{"compound": "HfZrO4", "space_group": "Pc", "system": "La on Zr's site next to a vacancy of O, on the O site with 1 Hf + 2 Zr neighbours at a mean 2.11 Å, net spin 0 μB at charge +1 and 1 μB at charge 0", "method": "HSE06", "(1+/0) donor level above the valence band [eV]": 3.94, "(1+/0) donor level below the conduction band [eV]": 1.67}
{"compound": "gas-phase ligand exchange between YCl3 and Zn(C2H5)2 to form Y(C2H5)Cl2 and Zn(C2H5)Cl", "method": "ωB97M-V//ωB97X-D3(BJ)", "remark": "not checked against measurements", "enthalpy change from reactants to products at 298 K [kJ/mol]": 60.9, "reaction free energy ΔG at 100 °C and 1 bar [kJ/mol]": 58.1, "reaction free energy ΔG at 200 °C and 1 bar [kJ/mol]": 57.1, "reaction free energy ΔG at 300 °C and 1 bar [kJ/mol]": 56.1, "reaction free energy ΔG at 400 °C and 1 bar [kJ/mol]": 55.1}
{"compound": "Al(Me-amd)Cl2 adsorbed on Al/Ru-terminated RuAl(110)", "system": "Me-amd: N,N'-dimethylacetamidinate", "method": "detailed balance with unit sticking on optB88-vdW//rev-vdW-DF2", "remark": "the same calculation in rev-vdW-DF2 missed its lab check on binding energies", "log₁₀ of the desorption rate coefficient in s⁻¹ at 200 °C": -2.7, "log₁₀ of the desorption rate coefficient in s⁻¹ at 300 °C": 1.2, "log₁₀ of the desorption rate coefficient in s⁻¹ at 400 °C": 4.0}
{"compound": "monoclinic HfO2", "space_group": "P21/c", "system": "Nb on Hf's site next to Sn on Hf's site, in its lowest form at each charge", "method": "DD-r2SCAN", "remark": "not checked against measurements", "relaxation volume for q = -2, EF at the VBM [Å³]": 14.8, "V_rel (q = -2, EF = CBM) [Å³]": 12.3}
{"compound": "the reaction Rh(acac)(CO)2* → Rh(CH3C(O)CHC(CH2)O)(CO)2* + H* on Rh(211) precovered with 7.9 O per nm²", "system": "1.78 nm² cell, acac: acetylacetonate", "method": "harmonic transition-state theory on rev-vdW-DF2", "remark": "this method missed its lab check on clean surfaces' barriers; the surface itself rearranges; the layer rearranges into a higher form than its reference, and a lower one may exist; may be too fast, as any rise to the separated fragments isn't counted", "log10 of the forward rate constant in s⁻¹ at 200 °C": 3.3, "log10 of the forward rate constant in s⁻¹ at 300 °C": 4.8, "log10 of the forward rate constant in s⁻¹ at 400 °C": 5.9}
{"compound": "a single Ni adatom on monolayer h-BN under 3% of biaxial tension", "method": "HSE06+D3(BJ)//r2SCAN+rVV10", "remark": "the same calculation in r2SCAN+rVV10 missed its lab check on metal adatoms", "energy of adsorption from the free atom (negative for stable adsorption) [eV]": -0.336}
{"compound": "amorphous Ta2O5", "system": "one Ne atom, at one cell's lowest site, centred 2.6 Å from the nearest atom of the undisturbed glass, closest contact Ne to O 2.66 Å, at rest", "method": "r2SCAN+rVV10", "remark": "a learned potential made the glass", "highest harmonic frequency of the guest (host atoms fixed) [1/cm]": 170, "ω_harm of the guest (2nd highest mode, fixed host) [1/cm]": 80, "3rd highest harmonic frequency of the guest (host atoms fixed) [1/cm]": 70}
{"compound": "single Pd adatom on θ-TaN(0001), with a full layer of NH in the places of the next N", "method": "transition-state theory on r2SCAN+rVV10 with rev-vdW-DF2's prefactor", "remark": "this method missed its lab check on barriers; the program warned about an electronic state; the slab's magnetism may be an artefact; an idealized termination", "site-to-site jump frequency per path along the easiest direction at 25 °C [s⁻¹]": 2.3e+09, "site-to-site jump frequency per path along the easiest direction at 100 °C [s⁻¹]": 8.3e+09, "site-to-site jump frequency per path along the easiest direction at 250 °C [s⁻¹]": 3.5e+10}
{"compound": "(Gd,Si):HfO2, tetragonal P42/nmc, 12.5% Gd plus 6.25% Si cation-site substitution with compensating vacancies on 3.12% of O sites", "system": "zero pressure, one Hf26Gd4Si2O62 SQS", "method": "r2SCAN+rVV10", "remark": "this method missed its lab check; the polar phase is strongly distorted; the tetragonal cell is distorted, and is tetragonal only on average", "total energy relative to the ferroelectric orthorhombic phase (Pca21) [meV per formula unit]": -66.7}
{"compound": "wurtzite GaN", "space_group": "P63mc", "system": "Li on Ga's site next to Sc on Ga's site, charge -2, Cs symmetry", "method": "PBEsol at r2SCAN's lattice", "average Li–N bond length over 4 bonds to the defect Li [Å]": 2.025}
{"compound": "perovskite SrZrO3 supercell of 8 formula units with 1 Zr replaced by Ga and 1 H added interstitially", "system": "lowest-energy configuration found, zero stress, space group P1, pseudocubic axes with a ≤ b ≤ c", "method": "r2SCAN+rVV10", "remark": "not checked against measurements; includes local shifts around the defects", "mean polar off-centring of zirconium along the a axis [Å]": 0.000, "polar displacement parallel to b averaged over zirconium sites [Å]": 0.003, "mean polar off-centring of zirconium along the c axis [Å]": 0.022}
{"compound": "monoclinic Ga2O3", "system": "Be replacing Ga adjacent to Be replacing Ga (BeGa–BeGa), charge -1, spin 1/2, on the Ga site with 4 O at a mean 1.84 Å and the Ga site with 4 O at a mean 1.84 Å, about Cs symmetry, nucleus: Be with 4 O at 1.64 to 1.81 Å, part of the defect, 1.81 Å from the atom with the most spin, mean of 2 alike", "method": "PBEsol on HSE06 geometries", "isotropic hyperfine coupling constant for ⁹Be [MHz]": 2.60, "⁹Be anisotropic hyperfine parameter b (A∥ = a + 2b) [MHz]": -0.92, "⁹Be quadrupole coupling constant [MHz]": 0.65, "spin-up minus spin-down electron count in the atom's Voronoi cell [electrons]": -0.007}
{"compound": "Cr segregant at the Σ3 (112)[1-10] STGB in bcc Mo", "system": "solute concentration at the boundary of 1 atom/0.73 nm²", "method": "RPBE", "remark": "only its sign in r2SCAN was checked against measurements", "Rice-Wang ΔW_sep per solute, most favorable free-surface site on either side of the fracture (< 0 embrittling) [eV]": 0.02}
{"compound": "α-cristobalite SiO2(101) with 4.9 F per nm²", "system": "C atom (in C6H18N3Zr; bonded to 3 H and N; one of 6 alike) of reacted Zr(NMe2)4 (split into C6H18FN3Zr (with F from the slab, on O and Si) and C2H6N (on Si)), coverage 0.61 per nm²", "method": "r2SCAN on r2SCAN+rVV10 geometries", "remark": "other products may be lower", "ground-state q_Bader(C) [e]": 0.30, "Q_Bader of C (final state, incl. core-hole charge) [e]": -0.77, "ΔN_Bader of the adsorbate (core-hole state minus ground state, overestimates charge transfer)": 0.12, "initial-state C 1s CLS range over like atoms (max − min) [eV]": 0.66}
{"compound": "Mo2C", "space_group": "Pbcn, No. 60", "system": "vacancy-mediated Fe diffusion, replacing molybdenum, paired with a molybdenum vacancy, with a < c < b", "method": "optB86b-vdW on r2SCAN geometries", "remark": "not checked against measurements; activation energies built on it missed their lab check", "diffusion barrier along [100] [eV]": 2.54, "upper bound on the 3D migration barrier [eV]": 2.78, "highest saddle-point energy for solute jumps, relative to the most stable solute–vacancy pair [eV]": 1.99}
{"compound": "AlN", "system": "C replacing N adjacent to Si replacing Al (CN–SiAl), charge 0, Cs symmetry, local vibrational mode: the only one, shared by the defect's Si and C", "method": "r2SCAN", "fraction of the mode's kinetic energy localized on the defect's C atom": 0.70, "fraction of the mode's kinetic energy localized on the defect's Si atom": 0.16, "angle between the c axis and the displacement of the defect C atom [deg]": 74}
{"compound": "solid Al2O3", "space_group": "R-3c", "system": "etch reaction 1/2 Al2O3(s) + 3 HCl(g) + THF(g) → AlCl3(THF)(g) + 1.5 H2O(g)", "method": "RPBE//r2SCAN+rVV10", "remark": "only r2SCAN+rVV10 has a lab check's verdict", "overall reaction energy per atom removed [eV]": -0.60}
{"compound": "N on O's site near the interface of amorphous Al2O3 on amorphous InGaZn4O7", "system": "6.4 Å into the amorphous InGaZn4O7 from interface 1", "method": "HISS", "remark": "one site in one model; shallow levels aren't counted; a nearby site is lower; a lower state of another sort isn't counted; includes a wider rearrangement of the stack; a more oxidized form may be more stable", "q(EF = E_VBM), a-InGaZn4O7 [e]": 5}
{"compound": "amorphous In-Zn oxide (In:Zn = 2:1)", "system": "In atom (bonded to 5 O at 2.05 to 2.27 Å), defect-free, quenched sample 8", "method": "HSE06 on r2SCAN geometries", "remark": "such values missed their lab check, which had only other elements; a learned potential made the glass", "¹¹⁵In quadrupole coupling C_Q (eQV_zz/h) [MHz]": 194}
{"compound": "Si(110) surface with all other sites capped by H", "system": "band of the wag of GeH2 bonded to Ge and Si (mixed with the bend of SiH bonded to three Si; one mode per cell) at the reacting site after the step Ge2H6(g) → Ge2H5* + H* (at two bonded surface atoms (bare Si and bare Si)), cell covering 1.3 square nanometres", "method": "r2SCAN+rVV10", "remark": "the product may have lower forms", "harmonic normal-mode frequency [1/cm]": 620, "harmonic wavenumber after deuteration (H → D) [1/cm]": 453}
{"compound": "diamond-structure Ge (Fd-3m) in which Zn replaces 1.56% of the atoms (N_Zn = 6.8×10²⁰ cm⁻³)", "system": "neutral dopants in a periodic supercell, undoped r2SCAN lattice parameters, without SOC, CBM taken at L", "method": "TASK on r2SCAN geometries", "remark": "the same calculation in HSE06 missed its lab check; the band edge that is followed isn't the host's outermost in this method", "calculated shift in band-gap energy when the undoped host is given as many holes, balanced by a uniform negative background charge [eV]": 0.017}
{"compound": "otherwise hydrogen-terminated Ge(001) 2x1 surface", "system": "reaction SiCl3* + H* → SiCl2* + HCl(g) (elimination from an adsorbed fragment; the group's Cl leaves with the other site's H, and its Si atom bonds to that site) at neighbouring atoms of two dimers in one row (Ge-SiCl3 and Ge-H), cell cross-section 2.56 nm² parallel to the surface", "method": "r2SCAN+rVV10", "remark": "not checked against measurements", "energy of reaction to the separated products [eV]": 1.92, "E_rxn, adsorbed final state, no desorption [eV]": 1.62, "desorption energy of the gaseous product [eV]": 0.29}
{"compound": "the transition state of the gas-phase silylation MoBr4 + Si2Cl6 → Mo(SiCl3)Br3 + SiBrCl3", "system": "triplet path", "method": "ωB97X-D3(BJ)", "bond-breaking Mo···Br distance [Å]": 2.42, "bond order (Mayer) of the Mo–Br bond undergoing cleavage": 1.09, "interatomic distance of the Si–Si bond undergoing cleavage [Å]": 2.81, "breaking Si···Si Mayer bond order": 0.31, "Mo-Si distance (forming bond) [Å]": 2.58, "Mayer's bond order for the nascent molybdenum-silicon bond": 0.61}
{"compound": "amorphous oxide with a metal composition of In:Ga:Zn = 1:4:1", "system": "Ga atom (bonded to 6 O; 4.00 Å from the defect) at an O vacancy (charge +2; the missing O was bonded to 3 Ga; nearest metals Ga at 2.4 Å, Ga at 2.7 Å, Ga at 2.9 Å, Ga at 3.3 Å and Ga at 3.5 Å)", "method": "LAK on r2SCAN geometries", "remark": "such values missed their lab check; a learned potential made the glass", "C_Q(⁷¹Ga) [MHz]": -22.2}